DFT results

With r²SCAN, we obtain for an In atom (neighbours O at 2.18, 2.21, 2.23, 2.29 and 2.43 Å; H at 1.72 Å; nearest metal Ga at 3.04 Å; 1.72 Å from the defect) at interstitial H (charge -1; as H on metal; nearest metals In at 1.7 Å, In at 3.0 Å, Ga at 3.1 Å, Ga at 3.3 Å and Ga at 3.6 Å) in amorphous phase of In-Ga-Zn-O with 2:3:1 cation stoichiometry (remark: not checked against measurements; a learned potential made the glass; usually not the lowest form at this charge; without the cell's charged background, about 0.2 eV higher per unit of positive charge; with the core hole its sign may differ) an initial-state ΔBE(In 1s) vs. the In mean in the defect-free film of -0.10 eV and an initial-state chemical shift of the In 1s XPS binding energy from the same atom's defect-free value of -0.72 eV.

Calculations on an In atom (bonded to 6 O; 3.45 Å from the defect) at an O vacancy holding one H (charge +1; as H on metal; the missing O was bonded to 2 In and 1 Ga; nearest metals Ga at 1.9 Å, In at 2.1 Å, In at 2.7 Å, In at 3.3 Å and In at 3.5 Å) in amorphous In-Ga mixed oxide with a molar In-to-Ga ratio of 2:1 with r²SCAN (remark: not checked against measurements; a learned potential made the glass; without the cell's charged background, about 0.2 eV higher per unit of positive charge; with the core hole its sign may differ) yield an initial-state ΔBE(In 1s) vs. the In mean in the defect-free film of -0.07 eV and an initial-state chemical shift of the In 1s XPS binding energy from the same atom's defect-free value of 0.02 eV.